{"compound": "W7Mo", "space_group": "#12", "method": "r2SCAN", "density of states within about 0.4 eV of the Fermi energy [states/eV per atom]": 0.449}
{"compound": "LaIrSi3", "space_group": "I4mm", "method": "PBE", "density of states within about 0.2 eV of the Fermi energy [states/eV per atom]": 0.327}
{"compound": "SiGe", "space_group": "#166", "method": "GLLB-SC", "computed VBM–CBM gap [eV]": 0.7, "lab value": "Si0.5Ge0.5 (alloy, amorphous): optical gap = 1.43 eV (film, hydrogenated a-Si,Ge:H, about 50 at.% Ge, magnetron sputtered, Tauc plot)"}
{"compound": "CdZn6O7", "space_group": "#12", "system": "N(O) (site 1 of 4), with 14.3% nitrogen", "method": "PBE", "remark": "doubtful", "total spin moment per cell [Bohr magnetons]": 0.427, "maximum site-projected spin moment [Bohr magnetons]": 0.212}
{"compound": "In2GaTe2Se", "space_group": "#156", "system": "Cd(Ga), sublattice concentration 1/4", "method": "PBEsol", "unit-cell edge length a [angstrom]": 4.204, "c lattice constant [angstrom]": 10.32, "mean dopant–neighbour distance over the 6 closest atoms [angstrom]": 2.932, "relative change in mean atomic volume [%]": 0.522}
{"compound": "Sn2GeSiO8", "space_group": "#5", "system": "Sb(Sn), sublattice concentration 1/4", "method": "PBEsol", "computed maximum gap around the Fermi energy [eV]": 1.399, "computed E_LUMO − E_HOMO [eV]": 0.139}
{"compound": "Sn4Se7S", "space_group": "#160", "method": "PET-OMAD-S (machine-learned potential)", "G_VRH [GPa]": 23.50, "E_Hill [GPa]": 57.51, "highest Γ-point phonon frequency of the simulation cell [cm^-1]": 275.2, "enthalpy of mixing ΔH_mix from the Fd-3m end members SnS2 and SnSe2 [meV/atom]": 2.753, "ν (Hill average)": 0.224, "v_L (polycrystal) [km/s]": 3.396}
{"compound": "InSbTe3", "system": "2D form", "method": "PBEsol", "unit-cell edge length a [angstrom]": 4.247, "b [angstrom]": 7.340, "mean NN distance [angstrom]": 2.954, "thickness t measured between outermost atomic centres [angstrom]": 7.065, "average bond length from Te to its 3 closest atoms [angstrom]": 2.987}